Crystal; Case; Theory; Remark; Vertical photoionization energy (hole release from charge +3) [eV]
monoclinic hafnium oxide; H–N defect pair (H_i–N_O), 3-fold Hf-coordinated O site, mean distance 2.08 Å, total magnetic moment 1 μB for q = +3 and 0 μB for q = +2, metastable configuration for q = +3; HISS; "it has rearranged away from the named sites; one charge is never the lowest (negative U); the pair isn't bound at some charges; the host also self-traps holes; such values missed their lab check"; 2.58